Within DFT-LDA, Ga2NAs (No. 156) is found to have a volume of 16.3 Å³/atom. Within GGA-PBEsol, Fe2CoNi (No. 123) is found to have a volume of 11.0 Å³/atom. Within PET-OMat-S+D3(BJ) (machine-learned potential), Cd6ZnS7 (No. 119) is found to have a volume of 24.3 Å³/atom. Within GGA-PBEsol, Ga2AlP2As (No. 156) (+1% uniaxial strain along [1-100]) is found to have a volume of 21.1 Å³/atom.